Simulation summary

1. 4H-Ag [P63/mmc, no. 194]: WC density of states N(E) averaged over approximately EF ± 0.4 eV 0.275 states/eV per atom
2. delta-AuSn [P63/mmc]: HSE06 density of states N(E) averaged over approximately EF ± 0.4 eV 0.274 states/eV per atom
3. Zr3FeAl3Si2 [P31m], neutral Si vacancy, 27-atom cell: LDA density of states N(E) averaged over approximately EF ± 0.4 eV 0.613 states/eV per atom
4. Zr2PdAu [P4/mmm, no. 123], Hg replacing Au, 1 in every 8 substituted: SCAN+rVV10 density of states N(E) averaged over approximately EF ± 0.4 eV 0.946 states/eV per atom
5. AgCu7 [Fmmm, no. 69], Li replacing Ag, 1 in every 4 substituted: vdW-DF2 density of states N(E) averaged over approximately EF ± 0.4 eV 0.311 states/eV per atom
6. HfPd14Al [P4/mmm, no. 123]: r2SCAN density of states N(E) averaged over approximately EF ± 0.4 eV 0.910 states/eV per atom
7. Ti4RuNi3Si4 [Pm, no. 6], Bi replacing Si (site 4 of 4), 1 in every 8 substituted: r²SCAN+rVV10 density of states N(E) averaged over approximately EF ± 0.4 eV 0.617 states/eV per atom
8. TaMo3Se8 [Pm, no. 6]: r²SCAN-L density of states N(E) averaged over approximately EF ± 0.4 eV 0.331 states/eV per atom
9. NbSn3S8, neutral Sn-site vacancy (site 2 of 2) in a sheet, supercell of 36 atoms: PBEsol density of states N(E) averaged over approximately EF ± 0.4 eV 0.285 states/eV per atom
10. CaAu6Zn6 [C2/m, no. 12], Ga replacing Zn (site 2 of 2), 1 in every 12 substituted: SOGGA density of states N(E) averaged over approximately EF ± 0.4 eV 0.289 states/eV per atom
11. Ir5RhAl6 [Cmmm, no. 65]: PBEsol density of states N(E) averaged over approximately EF ± 0.4 eV 0.316 states/eV per atom
12. YScPt [P31m, no. 157], Zr replacing Y, 1 in every 9 substituted: HSE06 density of states N(E) averaged over approximately EF ± 0.4 eV 0.692 states/eV per atom
13. Mg6GaSn [P4/mmm, no. 123], neutral Ga on the Mg site (next to 4 Ga and 8 Mg), supercell of 32 atoms: r²SCAN+SOC density of states N(E) averaged over approximately EF ± 0.4 eV 0.348 states/eV per atom
14. TiCuSb [I4/mmm, no. 139], neutral Ti-site vacancy, supercell of 30 atoms: r²SCAN+SOC density of states N(E) averaged over approximately EF ± 0.4 eV 0.513 states/eV per atom
15. Sc2Ti2Sn2O [I4/mmm, no. 139]: LDA density of states N(E) averaged over approximately EF ± 0.4 eV 0.869 states/eV per atom
16. TiMo3S4Se4 [P3m1, no. 156]: LDA density of states N(E) averaged over approximately EF ± 0.4 eV 0.155 states/eV per atom
17. Pt4PdS8 [R-3m], neutral Pt vacancy (site 2 of 2), 26-atom cell: PBEsol density of states N(E) averaged over approximately EF ± 0.4 eV 0.233 states/eV per atom
18. MgSc2InN [P4/mmm, no. 123], neutral interstitial H atom, supercell of 30 atoms: HSE06 density of states N(E) averaged over approximately EF ± 0.4 eV 0.174 states/eV per atom
19. IrZnGa [P-62m, no. 189]: HSE06 density of states N(E) averaged over approximately EF ± 0.4 eV 0.286 states/eV per atom
20. Mg2RuPt9 [P4/mmm, no. 123], Pd replacing Ru, 1 in every 4 substituted: PBEsol density of states N(E) averaged over approximately EF ± 0.4 eV 0.941 states/eV per atom
21. Sc8As4S3 [C2/m], In substituting for Sc (next to 3 As and 2 S), 12.5% In: r²SCAN-L density of states N(E) averaged over approximately EF ± 0.4 eV 0.378 states/eV per atom
22. MgPtPd2 [P4/mmm, no. 123], Cu replacing Pd, 1 in every 16 substituted: r2SCAN density of states N(E) averaged over approximately EF ± 0.4 eV 0.747 states/eV per atom
23. ZrTi3Pd12 [P4/mmm, no. 123], neutral Zr on the Pd site (site 1 of 5), supercell of 32 atoms: PBEsol density of states N(E) averaged over approximately EF ± 0.4 eV 0.456 states/eV per atom
24. LaRh2NiGa4 [R-3m, no. 166], neutral Ga on the Ni site, supercell of 32 atoms: r2SCAN density of states N(E) averaged over approximately EF ± 0.4 eV 0.465 states/eV per atom
25. Zr5In [P-62m, no. 189]: rev-vdW-DF2 density of states N(E) averaged over approximately EF ± 0.4 eV 1.048 states/eV per atom
26. Ca6Pd2Ge [P31m]: r²SCAN+SOC density of states N(E) averaged over approximately EF ± 0.4 eV 0.554 states/eV per atom
27. YAuAgGa [Imm2, no. 44]: WC density of states N(E) averaged over approximately EF ± 0.4 eV 0.359 states/eV per atom
28. Ag3In [C2/m]: MS-B86bl density of states N(E) averaged over approximately EF ± 0.4 eV 0.301 states/eV per atom
29. ZrTi4Ir [C2/m, no. 12], Hf replacing Ti (13-fold site), 1 in every 24 substituted: r2SCAN density of states N(E) averaged over approximately EF ± 0.4 eV 1.026 states/eV per atom
30. Y5Ge3 [P63/mcm, no. 193]: OFR2 density of states N(E) averaged over approximately EF ± 0.4 eV 0.575 states/eV per atom
31. TaNbSn4 [I422, no. 97]: WC density of states N(E) averaged over approximately EF ± 0.4 eV 0.596 states/eV per atom
32. CsCl-type CoSi [Pm-3m]: r²SCAN+SOC density of states N(E) averaged over approximately EF ± 0.4 eV 0.512 states/eV per atom, maximum atom-resolved spin moment 0.938 μB, max. abs. orbital moment on a single atom 0.017 μB